Calculated properties

A Cu interstitial complexed with a Ca atom occupying a Hf lattice site in monoclinic hafnium dioxide in #14 (charge 0, spin 1/2, about C1 symmetry, nucleus: Ca with 7 O at 2.19 to 2.40 Å and 1 Cu at 2.52 Å, part of the defect, 2.52 Å from the atom with the most spin) was studied in hybrid DFT (HSE06) (remark: the isotropic part lacks core polarization), where its isotropic ⁴³Ca hyperfine coupling a equals 1.55 MHz and its axial ⁴³Ca hyperfine coupling b (A∥ = a + 2b) equals -0.10 MHz.